Computed values

DD-r2SCAN run on ordered Hf0.5Zr0.5O2 [Pc, #7], hafnium-site copper, net spin 1 μB at charge -2 and 0 μB at charge -3 (remark: such values missed their lab check) finished: Franck–Condon energy E_FC in final charge state -2, from the ground-state geometry of initial charge state -3 = 1.37 eV, HR factor, q = -2, starting at the q = -3 geometry = 43, effective phonon energy ħΩ in charge state -2, along the -2/-3 configuration coordinate = 27 meV, Franck–Condon energy E_FC in final charge state -3, from the ground-state geometry of initial charge state -2 = 1.06 eV, HR factor, q = -3, starting at the q = -2 geometry = 41, effective phonon energy ħΩ in charge state -3, along the -2/-3 configuration coordinate = 21 meV
HSE06 run on silicon-I, indium-vacancy complex, charge 0, spin 1/2, about C2h symmetry, nucleus: Si with 3 Si at 2.34 to 2.39 Å and 1 In at 2.86 Å, 3.81 Å from the atom with the most spin, mean of 4 alike (remark: sensitive to the k-mesh; rough, as it's sensitive to the k-mesh; the isotropic part lacks core polarization) finished: ²⁹Si A-tensor principal component of least magnitude = -37.6 MHz, middle principal silicon-29 HFC value by magnitude = -38.3 MHz, ²⁹Si principal hyperfine coupling constant of largest magnitude = -57.2 MHz
PBE0-D3(BJ)//ωB97X-D3(BJ) run on gas-phase dissociation InMeF → InMe + F (remark: not checked against measurements) finished: energy required to break the bond at T = 0 K = 3.62 eV
optB86b-vdW on r2SCAN geometries run on Mo2N (dimolybdenum nitride) [I4_1/amd, #141], Ni solute, rich limits set by the pure elements or spontaneous vacancies, ignoring other compounds (remark: not checked against measurements; the host's order may not be its lowest; the perfect host can distort, which makes this less sure; a lower, rearranged form of the interstitial may be missing; this route is in doubt) finished: activation energy for interstitial diffusion at equilibrium under Mo-rich conditions, referenced to the most stable site = 4.28 eV, activation energy for interstitial diffusion at equilibrium under N-rich conditions, referenced to the most stable site = 4.54 eV